[DFT-LDA] Ga4PAs3 (R3m) (remark: doubtful: it includes the strain energy of another functional's geometry): E_f = -0.33 eV per atom
[HSE06 hybrid DFT] V2H (vanadium hydride) (No. 21): E_f = -0.25 eV per atom
[LAK] WMoSi2 (P4mm): E_f = -0.23 eV per atom
[PET-OMAD-S (machine-learned potential)] chalcopyrite-type Sb2SnZn: E_f = -0.02 eV per atom
[vdW-DF2] intermetallic Zr4AuIn3 (No. 123): E_f = -0.23 eV per atom
[r²SCAN-L] Cl6INa (No. 148): E_f = -0.65 eV per atom
[DFT (PBEsol)] MgCd4Te5 (magnesium cadmium telluride) (No. 119): E_f = -0.47 eV per atom
[AM05] intermetallic La2Ag3Zn (No. 8) (remark: doubtful: it includes the strain energy of another functional's geometry): E_f = -0.30 eV per atom
[HSE06 hybrid DFT] NaCd2InSe4 (sodium cadmium indium selenide) (No. 121): E_f = -0.84 eV per atom
[DFT (PBEsol)] IrPt2Ag (Pmmm): E_f = 0.14 eV per atom
[r2SCAN meta-GGA] AlSnS2 (aluminum tin sulfide) (No. 166): E_f = -0.86 eV per atom
[DFT (PBEsol)] Cd3Zn4S7 (R3m): E_f = -0.72 eV per atom
[HSE06+D3(BJ)] BrClI4 (No. 1): E_f = -0.43 eV per atom
[DFT (PBEsol)] GeTi2SiSb2 (P-4m2): E_f = -0.54 eV per atom
[r2SCAN meta-GGA] Ti3WCN3 (P4/mmm): E_f = -1.33 eV per atom
[HSE06 hybrid DFT] Sc2HfN3 (scandium hafnium nitride) (No. 71): E_f = -2.06 eV per atom
[HSE06 hybrid DFT] intermetallic ZrWIr6 (No. 187): E_f = -0.67 eV per atom
[DFT-LDA] CaHg2Sb2 (calcium mercury antimonide) (No. 164): E_f = -0.37 eV per atom
[DFT (PBEsol)] Al3As2InP2 (No. 156): E_f = -0.41 eV per atom
[vdW-DF-cx] Ge4As7N (R3) (remark: doubtful: it includes the strain energy of another functional's geometry): E_f = 0.19 eV per atom
[WC] Pd2GaSi (palladium gallium silicide) (No. 123) (remark: doubtful: it includes the strain energy of another functional's geometry): E_f = -0.48 eV per atom
[SevenNet-0+D3(BJ) (machine-learned potential)] Al4BrI3O4 (No. 8): E_f = -2.08 eV per atom
[HSE06 hybrid DFT] BrCd3Cl2Sb (No. 6): E_f = -0.78 eV per atom
[HSE06 hybrid DFT] Al2As2GaInSb2 (No. 3): E_f = -0.35 eV per atom